Q: What does HSE06 on r2SCAN geometries give for a Zn atom (bonded to 4 O; 3.92 Å from the defect) at an O vacancy with one H 2.3 Å away (charge +1; as H on metal; the missing O was bonded to 1 In, 1 Ga and 2 Zn; the metals nearest to the vacant site are Ga at 2.0 Å, Zn at 2.2 Å, Zn at 2.4 Å, In at 3.0 Å and Ga at 3.1 Å) in amorphous InGaZnO₄ (remark: such values missed their lab check; a learned potential made the glass)?
A: The quadrupole coupling C_Q of ⁶⁷Zn is 28.4 MHz.

Q: What does PBEsol ΔSCF on r2SCAN+rVV10 geometries give for an F atom (bonded to Hf of the surface; accepting an H bond from O) of reacted F2 (split into 2 × F (on Hf)) on hydroxylated monoclinic HfO2(001), with 7.6 bridging OH per nm² (coverage 0.95 per nm²) (remark: its lab check passed, but had no case like this; other products may be lower)?
A: The core-level F 1s binding energy (from the vacuum level of the adsorbate-free surface, calibrated to one measured line) is 689.34 eV.

Task: estimate the r2SCAN ΔSCF result for Mg(Ga)–V(Ga) in GaP (charge -2, atom: P with 2 Ga at 2.40 to 2.41 Å, 1 P at 2.42 Å and 1 Mg at 2.69 Å, 1.8 Å from the defect) (remark: such values missed their lab check, which had only other elements; one k-point can split like atoms by about 0.3 eV; less sure, as charge may have moved towards the hole).
Answer: core-level P 2p binding-energy shift (relative to the perfect crystal) -0.35 eV and final-state (screening) part of the P 2p shift (relative to the perfect crystal) -0.24 eV

Task: estimate the r²SCAN result for a Ga dangling bond backed by two As atoms and one O atom near the Al₂O₃ interface with the cation-terminated (001) face of In₀.₅Ga₀.₅As (0.5 Å into the In0.5Ga0.5As from interface 2, the lower cation-terminated (001) face of In0.5Ga0.5As against Al2O3, total charge -1, reaction: Ga-H → H in one of that atom's back bonds) (remark: one path at one site in one model; the bonds that change differ from those named; only H's modes are counted; not checked against measurements).
Answer: zero-point correction to the forward barrier (with hydrogen) -0.080 eV, zero-point correction to the forward barrier (with deuterium) -0.056 eV, zero-point correction to the reverse barrier (with hydrogen) -0.086 eV, zero-point correction to the reverse barrier (with deuterium) -0.061 eV, zero-point correction to the reaction energy (with hydrogen) 0.006 eV and zero-point correction to the reaction energy (with deuterium) 0.004 eV

Task: estimate the finite-field PBEsol result for those unreacted O-H bonds that were held in place (7 per cell) around the step O-MoCl4* + AlMe3 → O-MoMeCl3* + AlMe2Cl (earlier: MoCl5 binds at O-H and loses Cl as HCl) on α-cristobalite SiO₂(101) surface with 4.9 single silanol groups per nm² (A_cell = 1.6 nm²) (remark: not checked against measurements; each bond is taken as a local mode).
Answer: summed infrared intensity of their stretches (before the step, field normal to the surface) 323 km/mol

Task: estimate the PBEsol result for the ledge along [01̄1] characteristic of vicinal planes tilted towards (100) from the (211) face of cubic W (#229) (non-reconstructed (411) vicinal slab, 1 ML step height, 4.6 Å terrace width) (remark: such dipoles came out smaller than the few measured ones).
Answer: step dipole moment per period (positive if it lowers the work function) 0.159 D

Q: What does r2SCAN+rVV10 give for ClF₃ on the fully Si–CH₃ terminated Si(111) surface (coverage 0.87 per nm², reacted: split into FCl (unbound), CH3F (with CH3 from the surface, unbound) and F (on Si), 2 Cl-F bonds opened)?
A: The net Bader charge on the adsorbate's original atoms is -1.59 e and the vacuum level shift on adsorption is 0.60 eV.

Task: estimate the RPBE//rev-vdW-DF2 result for the reaction Sc(CH3C(O)CHC(CH2)O)* → Sc* + CH3C(O)CHC(CH2)O* on Sc/Si-terminated ScSi(010) (axes c < a < b) (remark: this method puts whole depositions too far uphill).
Answer: reaction energy (each species adsorbed separately) 1.14 eV